DFT results

When a (001) slab of beta-tungsten monoboride (No. 63) (7.8 Å film) is calculated with PBE, the ⟨dNN⟩ is 2.062 Å, the vertical distance between the film's topmost and bottommost nuclei is 6.185 Å and the closest atom–atom distance is 1.832 Å.
We ran PBE on a (100) slab of iron(II) chloride (No. 136) (8.9 Å film) (remark: not the ground state) and found that its ⟨dNN⟩ is 2.409 Å, its vertical distance between the film's topmost and bottommost nuclei is 8.318 Å and its closest atom–atom distance is 2.368 Å.
When the (100) surface of NiAl5 (Cmmm) (7.8 Å film) is calculated with PBE, the ⟨dNN⟩ is 2.612 Å, the vertical distance between the film's topmost and bottommost nuclei is 6.196 Å and the closest atom–atom distance is 2.422 Å.
We ran PBEsol on a (100) slab of ordered Hf0.5Zr0.5O2 (No. 59) (7.2 Å film) and found that its ⟨dNN⟩ is 2.006 Å, its vertical distance between the film's topmost and bottommost nuclei is 5.688 Å and its closest atom–atom distance is 1.985 Å.
When the (110) surface of WMoGe2Si2 (C2/m) (12.0 Å film) is calculated with PBEsol, the ⟨dNN⟩ is 2.579 Å, the vertical distance between the film's topmost and bottommost nuclei is 11.04 Å and the closest atom–atom distance is 2.522 Å.
When a freestanding sheet of ordered MoS1.5Te0.25Se0.25 is calculated with r²SCAN, the ⟨dNN⟩ is 2.437 Å, the distance between the outermost atomic planes is 3.736 Å, the a-axis lattice constant is 3.246 Å, the unit cell dimension b is 11.19 Å, the average bond length from Se to its 3 closest atoms is 2.539 Å and the average bond length from Te to its 3 closest atoms is 2.718 Å.
When a (110) slab of ordered Ge0.5Si0.5O2 (No. 20) (15.0 Å film) is calculated with PBEsol, the ⟨dNN⟩ is 1.646 Å, the vertical distance between the film's topmost and bottommost nuclei is 13.83 Å and the closest atom–atom distance is 1.603 Å.
We ran r²SCAN on a (11-20) slab of ordered Cd0.5Hg0.5Te (No. 156) (6.9 Å film) and found that its ⟨dNN⟩ is 2.787 Å, its vertical distance between the film's topmost and bottommost nuclei is 5.025 Å and its closest atom–atom distance is 2.763 Å.
When the (11-20) surface of In2AsSb (P3m1) (9.1 Å film) is calculated with PBE, the ⟨dNN⟩ is 2.706 Å, the vertical distance between the film's topmost and bottommost nuclei is 7.684 Å and the closest atom–atom distance is 2.636 Å.
We ran rev-vdW-DF2 on a sheet of epsilon-GaTe (P-6m2) (2 layers) and found that its ⟨dNN⟩ is 2.571 Å, its distance between the outermost atomic planes is 13.41 Å and its mean spacing of neighbouring layers is 8.404 Å.
We ran PBEsol on the (0001) surface of corundum-type In2O3 (R-3c) (4.8 Å film) and found that its ⟨dNN⟩ is 2.024 Å, its vertical distance between the film's topmost and bottommost nuclei is 3.118 Å and its closest atom–atom distance is 1.991 Å.
We ran rVV10 on a (100)-oriented film of indium(III) antimonide (about 12 Å thick, with N for the outermost Sb) and found that its ⟨dNN⟩ is 2.480 Å, its distance between the outermost atomic planes is 8.129 Å and its distance from a substituent to the closest unsubstituted atom of the slab is 2.058 Å.
We ran PBEsol on the (110) surface of AuSn3 (P4/mmm) (8.4 Å film) and found that its ⟨dNN⟩ is 2.806 Å, its vertical distance between the film's topmost and bottommost nuclei is 6.421 Å and its closest atom–atom distance is 2.715 Å.
We ran LDA on a (11-20) slab of TiClF (No. 194) (6.1 Å film) and found that its ⟨dNN⟩ is 2.111 Å, its vertical distance between the film's topmost and bottommost nuclei is 4.561 Å and its closest atom–atom distance is 1.997 Å.
We ran PBE on a (11-20) slab of yttrium orthoaluminate (No. 167) (8.0 Å film) and found that its ⟨dNN⟩ is 1.945 Å, its vertical distance between the film's topmost and bottommost nuclei is 7.207 Å and its closest atom–atom distance is 1.836 Å.
When a (11-20) slab of Co3Ge2 (No. 187) (3.9 Å film) is calculated with PBEsol, the ⟨dNN⟩ is 2.385 Å, the vertical distance between the film's topmost and bottommost nuclei is 2.363 Å and the closest atom–atom distance is 2.371 Å.